Calculated properties

Task: estimate the r2SCAN+rVV10 result for cubic K₃SbSe₃ in P2₁3.
Answer: D_calc 3.45 g cm⁻³, energy above the lowest-energy combination of other phases -93 meV atom⁻¹ and cohesive energy of the solid 3.08 eV per atom

Q: What does r2SCAN+rVV10 give for monoclinic RbIn₅S₈ in C2/m?
A: The D_calc is 4.60 g cm⁻³, the energy above the lowest-energy combination of other phases is -4 meV atom⁻¹ and the cohesive energy of the solid is 3.67 eV per atom.